{"formula": "SiGe (space group F-43m) doped with 3.7×10²⁰ cm⁻³ S occupying 1.56% of the Si sublattice", "case": "ordered alloy, periodic array of neutral dopants, at the undoped r2SCAN lattice, site symmetry -43m, no spin-orbit coupling", "xc": "HSE06 on r²SCAN geometries", "remark": "not checked against measurements", "calculated band gap of the undoped host [eV]": 1.092}
{"formula": "bulk BAs (F-43m) in which S substitutes for 3.12% of the As (N_S = 1.1×10²¹ cm⁻³)", "case": "periodic array of neutral dopants, at the undoped r2SCAN lattice, no spin-orbit coupling", "xc": "r2SCAN", "remark": "not checked against measurements", "calculated band gap of the undoped host [eV]": 1.364}
{"formula": "Pb-doped 4H-SiC (P6₃mc, 3.0×10²¹ cm⁻³, 6.25% of C sites substituted)", "case": "periodic array of neutral dopants, site beside 4 Si (hexagonal), at the undoped r2SCAN lattice, site symmetry 3m, no spin-orbit coupling", "xc": "r2SCAN", "remark": "not checked against measurements", "calculated band gap of the undoped host [eV]": 2.605}
{"formula": "ZnO (P63mc) with Pb on 2.78% of the Zn sites (1.2×10²¹ cm⁻³)", "case": "periodic array of neutral dopants, at the undoped r2SCAN lattice, no spin-orbit coupling", "xc": "HSE06 on r²SCAN geometries", "remark": "not checked against measurements", "calculated band gap of the undoped host [eV]": 2.514, "calculated gap between the doped cell's filled and empty bands (at the sampled k-points) [eV]": 1.936}
{"formula": "Ti-doped 3C-SiC (F-43m) with 6.25% of the C sites substituted (3.0×10²¹ cm⁻³)", "case": "periodic array of neutral dopants, at the undoped r2SCAN lattice, site symmetry 3m, no spin-orbit coupling", "xc": "TASK on r²SCAN geometries", "remark": "not checked against measurements", "calculated band gap of the undoped host [eV]": 1.990, "calculated gap between the doped cell's filled and empty bands (at the sampled k-points) [eV]": 0.274}
{"formula": "anatase TiO₂ (I41/amd) doped with Ge on 6.25% of the Ti sites (1.8×10²¹ cm⁻³)", "case": "periodic array of neutral dopants, at the undoped r2SCAN lattice, no spin-orbit coupling", "xc": "LAK on r²SCAN geometries", "remark": "not checked against measurements", "calculated band gap of the undoped host [eV]": 2.740}
{"formula": "diamond:Bi (Fd-3m host, 0.781% Bi occupancy of the C sites, 1.4×10²¹ dopants per cm³)", "case": "periodic array of neutral dopants, at the undoped r2SCAN lattice, no spin-orbit coupling", "xc": "HSE06 on r²SCAN geometries", "remark": "not checked against measurements", "calculated band gap of the undoped host [eV]": 5.295}
{"formula": "Zn₂SnO₄ (P₄₁₂₂) with 25% Si substitution for Sn (3.1×10²¹ cm⁻³)", "case": "periodic array of neutral dopants, at the undoped r2SCAN lattice, no spin-orbit coupling", "xc": "r2SCAN", "remark": "not checked against measurements", "calculated band gap of the undoped host [eV]": 2.006}
{"formula": "BP (F-43m) with C on 3.12% of the B sites (1.3×10²¹ cm⁻³)", "case": "periodic array of neutral dopants, at the undoped r2SCAN lattice, no spin-orbit coupling", "xc": "TASK on r²SCAN geometries", "remark": "not checked against measurements", "calculated band gap of the undoped host [eV]": 1.481}
{"formula": "HfS2 (P-3m1) with Re on 11.1% of the Hf sites (1.7×10²¹ cm⁻³)", "case": "bulk layered crystal, periodic array of neutral dopants, at the undoped r2SCAN+rVV10 lattice, no spin-orbit coupling", "xc": "TASK on r²SCAN+rVV10 geometries", "remark": "not checked against measurements", "calculated band gap of the undoped host [eV]": 1.941}
{"formula": "2H-MoSe2 (P63/mmc) with Sn on 4.17% of the Mo sites (6.7×10²⁰ cm⁻³)", "case": "bulk layered crystal, periodic array of neutral dopants, at the undoped r2SCAN+rVV10 lattice, no spin-orbit coupling", "xc": "TASK on r²SCAN+rVV10 geometries", "remark": "not checked against measurements", "calculated band gap of the undoped host [eV]": 1.223}
{"formula": "Se-doped β-Ga₂O₃ (C2/m, 4.17% of Ga sites substituted, 1.6×10²¹ cm⁻³)", "case": "periodic array of neutral dopants, site beside 4 O, at the undoped r2SCAN lattice, site symmetry m, no spin-orbit coupling", "xc": "HSE06 on r²SCAN geometries", "remark": "not checked against measurements", "calculated band gap of the undoped host [eV]": 4.149}
{"formula": "Ta-doped β-Ga₂O₃ (C2/m, 8.33% of Ga sites substituted, 3.2×10²¹ cm⁻³)", "case": "periodic array of neutral dopants, site beside 6 O, at the undoped r2SCAN lattice, site symmetry m, no spin-orbit coupling", "xc": "HSE06 on r²SCAN geometries", "remark": "not checked against measurements", "calculated band gap of the undoped host [eV]": 4.151}
{"formula": "Ge-doped 2H-MoS₂ (P63/mmc) with 2.08% of S sites substituted (7.7×10²⁰ cm⁻³)", "case": "bulk layered crystal, periodic array of neutral dopants, at the undoped r2SCAN+rVV10 lattice, no spin-orbit coupling", "xc": "HSE06 on r²SCAN+rVV10 geometries", "remark": "not checked against measurements", "calculated band gap of the undoped host [eV]": 1.489, "calculated gap between the doped cell's filled and empty bands (at the sampled k-points) [eV]": 0.543}
{"formula": "ZnTe (F-43m) with In on 3.12% of the Zn sites (5.6×10²⁰ cm⁻³)", "case": "periodic array of neutral dopants, at the undoped r2SCAN+rVV10 lattice, no spin-orbit coupling", "xc": "LAK on r²SCAN geometries", "remark": "not checked against measurements", "calculated band gap of the undoped host [eV]": 2.136, "calculated gap between the doped cell's filled and empty bands (at the sampled k-points) [eV]": 0.147}
{"formula": "In₂O₃ (cubic, Ia-3) with a substitutional Ce content of 9.5×10²⁰/cm³ (3.12% of In lattice sites)", "case": "periodic array of neutral dopants, site beside 6 O, at the undoped r2SCAN lattice, site symmetry 2, no spin-orbit coupling", "xc": "LAK on r²SCAN geometries", "remark": "not checked against measurements", "calculated band gap of the undoped host [eV]": 1.913}
{"formula": "SiGe (space group F-43m) doped with 7.3×10²⁰ cm⁻³ Be occupying 3.12% of the Ge sublattice", "case": "ordered alloy, periodic array of neutral dopants, at the undoped r2SCAN lattice, no spin-orbit coupling", "xc": "TASK on r²SCAN geometries", "remark": "not checked against measurements", "calculated band gap of the undoped host [eV]": 1.105}
{"formula": "diamond:Bi (Fd-3m host, 3.12% Bi occupancy of the C sites, 5.5×10²¹ dopants per cm³)", "case": "periodic array of neutral dopants, at the undoped r2SCAN lattice, no spin-orbit coupling", "xc": "HSE06 on r²SCAN geometries", "remark": "not checked against measurements", "calculated band gap of the undoped host [eV]": 5.296}
{"formula": "ZnTe (space group F-43m) doped with 2.8×10²⁰ cm⁻³ N occupying 1.56% of the Te sublattice", "case": "periodic array of neutral dopants, at the undoped r2SCAN+rVV10 lattice, no spin-orbit coupling", "xc": "LAK on r²SCAN geometries", "remark": "not checked against measurements", "calculated band gap of the undoped host [eV]": 2.135}
{"formula": "heavily phosphorus-doped Si₃Ge (P-4m2, doping concentration 3.8 × 10²⁰ cm⁻³, 1.04% of the Si sublattice)", "case": "ordered alloy, periodic array of neutral dopants, site beside 4 Si, at the undoped r2SCAN lattice, site symmetry -42m, no spin-orbit coupling", "xc": "LAK on r²SCAN geometries", "remark": "not checked against measurements", "calculated band gap of the undoped host [eV]": 0.928}